We ran vdW-DF3-opt2 on K4Nb6O17 in Pna21, orthorhombic and found that its formation energy is -2.76 eV/atom.